Simulation summary

* outward diffusion of F at the Co/Si-terminated CoSi(100) surface, 1.3 F atoms/nm², from its most stable site 2.15 to 4.3 Å deep to that up to 2.15 Å deep: r2SCAN+rVV10 on rescaled rev-vdW-DF2 geometries (remark: not checked against measurements; the slab may have a lower magnetic state; the saddle leads to a state with a displaced host atom; not the effective barrier, as the route passes a lower minimum that would trap the atom) transition-state energy relative to the initial state, excluding zero-point energy 0.04 eV
* outward hopping of B atoms at the CoSi2(110) surface with Co/Si termination, 1.2 B atoms/nm², from the lowest-energy site at a depth of 2.15–4.3 Å to the lowest-energy site within 2.15 Å below the surface: rev-vdW-DF2 (remark: not checked against measurements; a lower route may have been missed; the saddle leads to a state with a displaced host atom; not the effective barrier, as the route passes a lower minimum that would trap the atom) transition-state energy relative to the initial state, excluding zero-point energy 0.83 eV
* subsurface P migration toward the Si-terminated (112) surface of tetragonal-phase MoSi2, 1.2 P atoms/nm², from the lowest-energy site at a depth of 2.15–4.3 Å to the lowest-energy site within 2.15 Å below the surface: rev-vdW-DF2 (remark: not checked against measurements; metastable, as a structure with a displaced host atom lies over 1 eV lower; the saddle leads to a state with a displaced host atom; not the effective barrier, as the route passes a lower minimum that would trap the atom) transition-state energy relative to the initial state, excluding zero-point energy 0.09 eV